Simulation summary

monoclinic KNa2Au3C6 (C2/m, No. 12) by WC (remark: doubtful: it includes the strain energy of another functional's geometry) → mixing enthalpy with respect to P4/mmm NaAuC2 and P4/mmm KAuC2 14.97 meV atom⁻¹